1. CrMoO6 (Pm): rVV10 mean distance from the Cr site to its 5 nearest neighbours 1.852 Å
2. Cr6C5 (C2/m): r2SCAN meta-GGA mean distance from the Cr site to its 5 nearest neighbours 2.007 Å